Simulation summary

orthorhombic Zr3Nb2MnGe3 (space group Pmmn, No. 59) by r2SCAN meta-GGA → density 7.42 g/cm³, energy above competing phases 55 meV/atom, cohesive energy 5.68 eV/atom, states at Fermi level 0.40 per eV per atom
triclinic Y6SiTe7 (space group P-1, No. 2) by r²SCAN+rVV10 → volume 32.4 Å³/atom
cubic Cu7S4 (space group P-43m, No. 215) by r2SCAN meta-GGA → formation energy -0.20 eV/atom
tetragonal Zr2Cd3 (space group I4/mmm, No. 139) by r2SCAN meta-GGA → shear modulus 44 GPa, Young's modulus 113 GPa